compound	case	functional	remark	ΔE$_{TS}$ (vs. separated reactants) [eV]	activation barrier relative to the adsorbed state [eV]	final-state energy with products adsorbed, relative to reactants at infinite separation [eV]
amorphous SiO$_{2}$ with 4.1 OH per 100 Å² of surface	reaction [C6H14Si]H* + RuO4 → [C6H14Si]ORuO2(OH)* at a full inhibitor layer of butyl(dimethylamino)dimethylsilane (bound by SiMe2(nBu)(NMe2) + H* → SiC6H15* + C2H7N; 2.1 per nm²), less one molecule per cell,, 1.45 nm² cell	r²SCAN+rVV10	not checked against measurements; one patch of a glass that a learned potential made; the slab has a lower form	0.60	1.15	-1.09